At the BLYP level, TaW2 in Cmmm shows a density of states within about 0.2 eV of the Fermi energy of 0.432 states/eV per atom.
According to r2SCAN meta-GGA, cubic Laves phase NbCo2 ((001)-plane biaxial strain: +1%) has a density of states within about 0.2 eV of the Fermi energy of 1.502 states/eV per atom, an E(ε) − E(0) of 3.281 meV atom⁻¹ and a mean in-plane normal stress in the tension-positive convention of 4.017 GPa.
According to optB88-vdW, CaAu2Ga3 in P6/mmm has a density of states within about 0.2 eV of the Fermi energy of 0.315 states/eV per atom.
According to rSCAN, Ru2Ir in P-6m2 has a density of states within about 0.2 eV of the Fermi energy of 0.793 states/eV per atom.
According to r²SCAN+D3(BJ), Ti2WNbRu4 in P4/mmm has a density of states within about 0.2 eV of the Fermi energy of 1.276 states/eV per atom.
At the HSE06 hybrid DFT level, TiHf2 in Cmmm shows a density of states within about 0.2 eV of the Fermi energy of 1.240 states/eV per atom.
According to BEEF-vdW, LaZnGa3 in I-4m2 has a density of states within about 0.2 eV of the Fermi energy of 0.293 states/eV per atom.
According to HSEsol, W2Re in Cmmm has a density of states within about 0.2 eV of the Fermi energy of 0.542 states/eV per atom.
At the r2SCAN meta-GGA level, ZrPt2Se3Te3 in P3m1 shows a density of states within about 0.2 eV of the Fermi energy of 0.203 states/eV per atom.
According to DFT (PBEsol), Mn2PdGe in P4/mmm has a density of states within about 0.2 eV of the Fermi energy of 0.817 states/eV per atom, a ⟨vF⟩ of 2.358 10⁵ m/s, a spin polarization near EF of -9.24 %, a Hill shear modulus of 64.61 GPa, an E_Hill of 167.9 GPa and an elastic tensor component C11 of 196.0 GPa.
At the HSE06 hybrid DFT level, A15 Nb3Si in Pm-3n ((001)-plane biaxial strain: +1%) shows a density of states within about 0.2 eV of the Fermi energy of 1.052 states/eV per atom.
At the r²SCAN+rVV10 level, Cu2MnSnSSe3 in Cm shows a density of states within about 0.2 eV of the Fermi energy of 0.035 states/eV per atom, a spin polarization near EF of 56.25 % and a largest local magnetic moment (spin contribution) of 4.304 Bohr magnetons.
According to DFT-LDA, Sr2PtZn in Amm2 has a density of states within about 0.2 eV of the Fermi energy of 0.553 states/eV per atom, a ⟨vF⟩ of 4.768 10⁵ m/s and an energy relative to the R3m phase of 3.65 meV atom⁻¹.
At the DFT (PBEsol) level, Ti2CoAl3 in R-3m (P = 8 GPa) shows a density of states within about 0.2 eV of the Fermi energy of 0.990 states/eV per atom.
According to HSE06 hybrid DFT, Ta2Hf2MoP5 in P-6m2 (constrained to the Ta2Nb2MoP5 lattice) has a density of states within about 0.2 eV of the Fermi energy of 0.456 states/eV per atom.
According to r²SCAN+D3(BJ), RhCuTe4 in P2/m has a density of states within about 0.2 eV of the Fermi energy of 0.339 states/eV per atom.